Calculated properties

With r²SCAN+rVV10 with HSE06 band edges, we obtain for P-3m1 MgBr2(0001) on I-42d CuGaS2(110) a valence band lineup (MgBr₂ measured from CuGaS₂) of -1.80 eV and a conduction band lineup (MgBr₂ measured from CuGaS₂) of 1.47 eV. With r²SCAN+rVV10, we obtain for P63/mmc La(0001) on Im-3m W(111) an ideal work of separation (W_sep) of 3.30 J m-2, a closest atomic contact across the interface of 2.72 Å and a ΔΦ (La relative to W) of -0.939 eV. Calculations on the Ga₀.₀₆₂₅In₀.₉₃₇₅As–Al₀.₃₁₂₅In₀.₆₈₇₅As heterointerface, (001) orientation, at the in-plane lattice constant of In₀.₇₅Al₀.₂₅As with HSE06 + SOC yield a conduction band lineup (Al0.3125In0.6875As measured from Ga0.0625In0.9375As) of 0.415 eV, a valence band lineup (Ga0.0625In0.9375As measured from Al0.3125In0.6875As) of 0.191 eV, a calculated bandgap of Ga0.0625In0.9375As of 0.333 eV and a calculated bandgap of Al0.3125In0.6875As of 0.938 eV. Calculations on the BaCu₂S₂(100)/CaSe(100) interface with r²SCAN+rVV10 with HSE06 band edges yield a valence band lineup (BaCu₂S₂ measured from CaSe) of 0.356 eV and a conduction band lineup (BaCu₂S₂ measured from CaSe) of -0.459 eV. With r²SCAN+rVV10 with HSE06 band edges, we obtain for the B₆As(011̄2)/LiO(0001) interface a valence band lineup (B₆As measured from LiO) of 0.00943 eV and a conduction band lineup (B₆As measured from LiO) of -0.961 eV. With r²SCAN with HSE06 band edges, we obtain for In on InAlAs2(001) (remark: this method failed a lab check: a barrier's change between two contacts on one III–V crystal; this method failed a lab check: a barrier's change between two nitrides or other such compounds on Si or Ge) a φBn of 0.723 eV and a φBp of 0.637 eV. Calculations on the InAs–GaSb heterointerface, (001) orientation, at the in-plane lattice constant of InAs₀.₃₁₂₅P₀.₆₈₇₅ with HSE06 + SOC yield a conduction band lineup (GaSb measured from InAs) of 1.05 eV, a valence band lineup (InAs measured from GaSb) of -0.661 eV, a calculated bandgap of InAs of 0.318 eV and a calculated bandgap of GaSb of 0.706 eV. When the interface of GaSb with InAs is measured, the conduction band offset is 0.92 eV (in size) and the valence band offset is 0.51 eV (GaSb's edge is the higher, 300 K, from measured broken-gap overlap plus InAs gap). With r²SCAN+rVV10 with HSE06 band edges, we obtain for PtCoO₂(112̄0)/PbTe(100) (remark: this method failed a lab check: a barrier's change between two metals on one substrate) a φBp of 0.635 eV. Calculations on NiAl(110) on a Sb(0001) substrate with r²SCAN+rVV10 yield an ideal work of separation (W_sep) of 1.04 J m-2, a closest atomic contact across the interface of 2.46 Å and a ΔΦ (NiAl relative to Sb) of 0.638 eV. Calculations on the GaAs(110)/Hf interface with r²SCAN with HSE06 band edges (remark: this method failed a lab check: a barrier's change between two contacts on one III–V crystal; this method failed a lab check: a barrier's change between two nitrides or other such compounds on Si or Ge) yield a φBn of 0.452 eV and a φBp of 0.774 eV. Measurements on Hf on GaAs find a Schottky barrier for electrons of 0.82 eV (300 K, n-type; average where reported values spread) and a Schottky barrier for holes of 0.68 eV (300 K, p-type, chemically etched surface, orientation unknown, photoresponse). Calculations on P6/mmm LaGa2(10-12) on I-42d ZnSnSb2(110) with r²SCAN+rVV10 with HSE06 band edges (remark: this method failed a lab check: a barrier's change between two metals on one substrate) yield a φBn of 0.202 eV and a φBp of 0.160 eV. With r²SCAN+rVV10, we obtain for Co(0001) on HfO2(001) (baddeleyite structure) an interfacial distance of 1.48 Å.